{"formula": "tetragonal Ga2AlP3(100) surface", "sg": "No. 119", "case": "7.7 Å thick", "xc": "PBEsol", "E_surf [J m-2]": 0.91}
{"formula": "wurtzite CdO(11-20) surface", "case": "7.3 Å thick", "measured": "bulk CdO (Fm-3m): smallest direct gap = 2.3 eV (approximate)", "xc": "HSE03", "calculated minimum direct band gap [eV]": 1.720}
{"formula": "trigonal ordered PtSe1.25Te0.75", "sg": "No. 156", "case": "point defect As_Te (site 1 of 3), site fraction 1/9", "xc": "PBE+D3(BJ)", "substitution energy E_sub [eV]": 0.19}
{"formula": "rhombohedral ordered GaP0.75As0.25", "sg": "No. 166", "case": "point defect Si_As, site fraction 1/4", "xc": "r2SCAN", "remark": "doubtful: it includes the strain energy of another functional's geometry", "substitution energy E_sub [eV]": 1.18}
{"formula": "rhombohedral CdSnAs2(11-20) surface", "sg": "No. 166", "case": "6.0 Å thick", "xc": "r2SCAN", "E_surf [J m-2]": 0.66}
{"formula": "hexagonal MgMn6SnGe5", "sg": "No. 187", "xc": "r2SCAN+rVV10", "remark": "doubtful: it includes the strain energy of another functional's geometry", "heat of formation [eV atom⁻¹]": -0.13}
{"formula": "cubic Sr2FeH6(111) surface", "sg": "No. 225", "case": "4.3 Å thick", "xc": "PBEsol", "remark": "doubtful", "calculated minimum direct band gap [eV]": 1.311}
{"formula": "trigonal Zn3S2Se", "sg": "No. 156", "case": "neutral point defect V_Se (site 2 of 2), 36 atoms per supercell, pure elements as reference", "xc": "LDA", "E_f [eV]": 3.39}
{"formula": "rhombohedral NaInO2(10-10) surface", "sg": "No. 166", "case": "5.7 Å thick", "xc": "PBE", "avg. NN distance r_NN [Å]": 2.143, "film thickness t from the outermost nuclear positions [Å]": 9.088, "closest atom–atom distance [Å]": 1.989}
{"formula": "rhombohedral Mo3CP2", "sg": "No. 155", "xc": "r2SCAN+SOC", "remark": "doubtful: it includes the strain energy of another functional's geometry", "heat of formation [eV atom⁻¹]": -0.35}
{"formula": "BaHg", "sg": "Pm-3m", "case": "Al substituting for Hg, 1 in 16", "xc": "PBE", "substitution energy E_sub [eV]": 0.95}
{"formula": "Si", "case": "slab model of the (001) surface, around 10 angstroms thick, outermost silicon swapped out for germanium", "xc": "optB88-vdW", "remark": "doubtful", "N(E) within ~0.2 eV of E_F [states/eV per atom]": 0.390}
{"formula": "tetragonal ScTaRuFe(110) surface", "sg": "No. 99", "case": "6.6 Å thick", "xc": "PBEsol", "avg. NN distance r_NN [Å]": 2.578, "film thickness t from the outermost nuclear positions [Å]": 4.800, "closest atom–atom distance [Å]": 2.469}
{"formula": "ε-W2C", "case": "neutral point defect W_i, cell size N_atoms = 27", "xc": "r2SCAN", "N(E) within ~0.4 eV of E_F [states/eV per atom]": 0.431}
{"formula": "CrMnAs2", "sg": "Pmc21", "xc": "SevenNet-l3i5 (machine-learned potential)", "remark": "without LO-TO splitting", "ω_max(Γ) [cm^-1]": 240}
{"formula": "Hf4TiS10", "sg": "P-1", "case": "neutral H interstitial, 30-atom cell", "xc": "optB88-vdW", "remark": "doubtful", "total spin moment m_s of the cell [μB]": 0.080, "maximum local spin moment [μB]": 0.028}
{"formula": "cubic ordered Hf0.5Zr0.5W2", "sg": "No. 216", "case": "point defect Ti_Hf, site fraction 1/4", "xc": "MACE-MPA-0 (machine-learned potential)", "substitution energy E_sub [eV]": 0.75}
{"formula": "CdHgSTe", "sg": "R3m", "case": "(11-20) surface, 4.4 Å film", "xc": "PET-OMat-S+D3(BJ) (machine-learned potential)", "E_surf [J m-2]": 0.27}
{"formula": "cubic CuNi2O4", "sg": "No. 227", "case": "neutral point defect V_Ni, cell size N_atoms = 28", "xc": "PBEsol", "mean outward relaxation of the nearest neighbours around the defect [Å]": 0.142, "greatest distance moved by any host atom [Å]": 0.208}
{"formula": "CuAu-I-type PtMn", "xc": "LDA", "remark": "not the ground state; doubtful: it includes the strain energy of another functional's geometry", "heat of formation [eV atom⁻¹]": 0.03}
{"formula": "trigonal Al2Cu(10-10) surface", "sg": "No. 164", "case": "7.5 Å thick", "xc": "PBE", "N(E) within ~0.2 eV of E_F [states/eV per atom]": 0.341}
{"formula": "orthorhombic SnS(010) surface", "sg": "No. 62", "case": "6.0 Å thick", "measured": "bulk SnS (orthorhombic, Pnma): smallest direct gap = 1.3 eV (approximate)", "xc": "HSE06@PBE", "calculated minimum direct band gap [eV]": 1.498}
{"formula": "chalcopyrite CuGaSe2", "measured": "formation enthalpy = -316.6 kJ/mol", "xc": "LDA", "remark": "doubtful: it includes the strain energy of another functional's geometry", "heat of formation [eV atom⁻¹]": -0.41}
{"formula": "orthorhombic ordered Hf0.25Zr0.75O2", "sg": "No. 38", "xc": "PBE+U", "orientationally averaged electronic relative permittivity ε_r,∞": 5.425, "orientationally averaged refractive index in the long-wavelength limit": 2.329}